Calculated properties

[rev-vdW-DF2] cyclic C(CHCH)CCHCHCH adsorbed on the Rh(211) surface: shortest adsorbate-to-substrate C–Rh bond distance = 1.97 Å, longest carbon-carbon bond length in the adsorbate = 1.49 Å
[TASK on r2SCAN+rVV10 geometries] a shorted capacitor of polar (Pca21) ZrO2 (001) between RuAl(110) electrodes, 8 cation planes thick, CsCl-type RuAl strained to fit the film, abrupt single-domain model, polarization counted from cubic fluorite (remark: not checked against measurements): out-of-plane electric field in the film (negative when opposite to the polarization) = 1.1 MV/cm
[rev-vdW-DF2//r2SCAN+rVV10] HfF4(100) slab, reaction Hf* + F* + HCl(g) → HfCl* + HF(g) at a top Hf atom (originally bonded to 6 F), 1.52 nm² supercell (remark: not checked against measurements): ΔE of ligand uptake = 0.25 eV
[r2SCAN+rVV10] Si(100)-(2×1), with one H on each dimer atom, after replacing 3.4 H per nm² by F, 1.18 nm² cell: number of severed backbonds in the slab cell = 0.0
[PBE0-D3(BJ)//ωB97X-D3(BJ)] gas-phase reaction e + SiOI → SiO + I⁺ + 2e (remark: not checked against measurements): thermochemical onset at 0 K = 11.18 eV
[r2SCAN] amorphous InGaZnO4, O atom (neighbours Zn at 1.87 Å (which has 4 O), Ga at 1.89 Å (4 O), In at 2.21 Å (6 O); 2.16 Å from the defect) at an O vacancy holding two H (charge 0; as two H on metals; the missing O was bonded to 1 In and 2 Ga; nearest metals Ga at 2.0 Å, Ga at 2.0 Å, In at 2.4 Å, Zn at 2.9 Å and Zn at 3.0 Å) (remark: not checked against measurements; a learned potential made the glass; with the core hole its sign may differ): O 1s XPS binding energy shift (initial-state approximation) referenced to the mean of all O sites in the defect-free film = -0.12 eV, initial-state O 1s core-level binding energy shift relative to the same atom in the defect-free structure = 0.61 eV
[PBEsol on rescaled r2SCAN geometries] Al3Ti [I4/mmm], free-standing 0.79 nm thick (101) film, D022 structure, 9 atomic layers, both faces Al-terminated and cut 0.87 Å above the next Al layer: electronic density of states at the Fermi energy, N(EF) = 0.417 states/(eV atom)
[r2SCAN ΔSCF on HSE06 geometries] Si3N4 on the polar faces of GaN, N atom (bonded to 2 Si at 1.75 to 1.78 Å and 1 Ga at 1.98 Å; 2.7 Å from the defect's centre; 1.3 Å into the amorphous Si3N4 from the interface at the Ga face (0001) of GaN) at an N vacancy (charge -1; 1.5 Å into the amorphous Si3N4 from the interface at the Ga face (0001) of GaN) in a stack (remark: atoms' shifts narrowly missed their lab check; one small model of the interface; a bond of the stack has broken): defect-induced shift in the N 1s binding energy of the same atom = -2.22 eV